r²SCAN gives As6 Ge3 Hg1 Zn2 (C2) a mean distance between the mercury site and the 4 closest atoms of 2.586 Å.
PBEsol predicts that HgCN2 (I-42d) (remark: doubtful) has a mean distance between the mercury site and the 4 closest atoms of 2.356 Å.
HSE06 predicts that Cu2 Hg1 S4 Si1 (Pc) has a mean distance between the mercury site and the 4 closest atoms of 2.547 Å.
HSE06 predicts that Cd4MgHgSe5Te (Cm) has a mean distance between the mercury site and the 4 closest atoms of 2.711 Å.
r²SCAN predicts that monoclinic ordered HgPbAs₀.₅PSb₀.₅ (C2) has a mean distance between the mercury site and the 4 closest atoms of 2.653 Å.
r²SCAN predicts that ordered HgS<sub>0.8</sub>Se<sub>0.2</sub> (Cm) has a mean distance between the mercury site and the 4 closest atoms of 2.589 Å.
r²SCAN predicts that ZnHg4SSeTe3 (Cm) has a mean distance between the mercury site and the 4 closest atoms of 2.770 Å.
HSE06 predicts that ordered Cu<sub>2</sub>HgSi<sub>0.5</sub>Ge<sub>0.5</sub>S<sub>4</sub> (Pm) has a mean distance between the mercury site and the 4 closest atoms of 2.565 Å.
PBEsol predicts that ordered Hg<sub>0.75</sub>Zn<sub>0.25</sub>Se<sub>0.25</sub>Te<sub>0.75</sub> (Cm) has a mean distance between the mercury site and the 4 closest atoms of 2.771 Å.